Computed values

Al2B2C (P63/mmc) by r²SCAN -> density 3.23 g/cm³, energy above competing phases 161 meV/atom, cohesive energy 5.44 eV/atom, states at Fermi level 0.11 per eV per atom
Ni₂MnO₄ (Imma, No. 74) by r²SCAN+U -> density 5.53 g/cm³
Re₄Os₂BeB₂ (Pbcn, No. 60) by r²SCAN -> density 18.39 g/cm³, energy above competing phases 128 meV/atom, cohesive energy 7.11 eV/atom, states at Fermi level 0.50 per eV per atom
Ti₄Os₇Si₆ (Im3̄m, No. 229) by GGA-PBE -> density 11.38 g/cm³, energy above competing phases 87 meV/atom, cohesive energy 6.87 eV/atom, states at Fermi level 0.31 per eV per atom
NaCuSe2 (I-4m2) by HSE -> density 4.68 g/cm³, energy above competing phases 72 meV/atom
Ba₂AuN (Cmcm, No. 63) by r²SCAN+rVV10 -> density 7.53 g/cm³, energy above competing phases 31 meV/atom, cohesive energy 3.96 eV/atom, states at Fermi level 0.12 per eV per atom
Rh₂TiSi (Pnma, No. 62) by GGA-PBE -> density 8.05 g/cm³, energy above competing phases 30 meV/atom, cohesive energy 6.16 eV/atom, states at Fermi level 0.40 per eV per atom
CdNiF₄ (P4̄2₁m, No. 113) by r²SCAN+U -> density 5.23 g/cm³
KCdGeAs₂ (P1̄, No. 2) by r²SCAN+rVV10 -> density 4.79 g/cm³, energy above competing phases -23 meV/atom, cohesive energy 2.88 eV/atom
Pb₄CuO₅ (C2/m, No. 12) by r²SCAN -> density 7.87 g/cm³, energy above competing phases 47 meV/atom, cohesive energy 4.04 eV/atom
ThOs₃B₂ (P6/mmm, No. 191) by r²SCAN -> density 16.57 g/cm³, energy above competing phases 77 meV/atom, cohesive energy 7.52 eV/atom, states at Fermi level 0.68 per eV per atom
Ta₂NbB₄ (Immm, No. 71) by GGA-PBE -> density 11.30 g/cm³, energy above competing phases -11 meV/atom, cohesive energy 7.69 eV/atom, states at Fermi level 0.27 per eV per atom
CaCu₂O₂ (I4₁/amd, No. 141) by r²SCAN -> density 5.07 g/cm³, cohesive energy 4.65 eV/atom
disilicon dinitride oxide (C2/c, No. 15) by r²SCAN+rVV10 -> density 2.65 g/cm³, energy above competing phases 92 meV/atom; vs lab value: Si2ON2 (orthorhombic, Cmc21): density = 2.81 g/cm³ (theoretical (full) density)
KTlFe₂O₄ (R3̄, No. 148) by r²SCAN -> density 5.50 g/cm³, cohesive energy 4.53 eV/atom
BaSrHf₂O₆ (Imm2, No. 44) by r²SCAN+rVV10 -> density 8.02 g/cm³, energy above competing phases 14 meV/atom, cohesive energy 7.17 eV/atom
LiPd₂Sn (Fm3̄m, No. 225) by r²SCAN -> density 9.02 g/cm³, cohesive energy 3.90 eV/atom, states at Fermi level 0.37 per eV per atom
ZnMn₃O₆ (R3, No. 146) by r²SCAN -> density 5.51 g/cm³, cohesive energy 4.80 eV/atom
B₇O₉Cl₃ (R3, No. 146) by r²SCAN -> density 1.05 g/cm³, energy above competing phases 31 meV/atom, cohesive energy 6.04 eV/atom
Y₇ScO₁₂ (Pa3̄, No. 205) by r²SCAN -> density 4.91 g/cm³, energy above competing phases 17 meV/atom, cohesive energy 7.20 eV/atom
HgBe₂O₃ (Cmmm, No. 65) by r²SCAN -> density 6.74 g/cm³, energy above competing phases 157 meV/atom, cohesive energy 4.73 eV/atom
PH₃S (R3m, No. 160) by r²SCAN+D4 -> density 1.48 g/cm³, energy above competing phases 16 meV/atom
Mn₅Sb₂O₁₂ (R3̄, No. 148) by r²SCAN -> density 5.65 g/cm³, energy above competing phases 33 meV/atom, cohesive energy 4.78 eV/atom
rhombohedral aluminum fluoride by GGA-PBE -> density 2.99 g/cm³, energy above competing phases -3521 meV/atom, cohesive energy 5.25 eV/atom; vs lab value: density = 3.18 g/cm³, cohesive energy = 510 kcal/mol (298 K)